DFT results

Within GGA-PBE, Pb2HfNbO6 (lead hafnium niobium oxide) (I4/m) is found to have a theoretical density of 9.357 g/cc, a mean NN distance of 2.179 Å, a unit cell dimension a of 5.783 Å, a cell parameter along the c axis of 8.296 Å and a mean Nb-site bond distance (CN = 6) of 2.040 Å.
Within GGA-PBEsol, Pb3S2Se (P2/m) is found to have a V/N of 27 Å³/atom.
ScVPSb (P6_3mc) (at 10 GPa) was studied in GGA-PBE, where its V/N equals 17 Å³/atom.
Within PET-OMat-S (machine-learned potential), VTaTiC3 (vanadium tantalum titanium carbide) (P3m1) (remark: without LO-TO splitting) is found to have a top zone-centre optical mode of 641 cm-1.